Within r²SCAN+rVV10, one Sn atom on free-standing monolayer 1H-WSe2 with a vacancy of one W and three of its Se neighbours (cut from the upper face) (remark: this method missed its lab check) is found to have a ΔE at the most stable site vs. bulk Sn of 0.23 eV.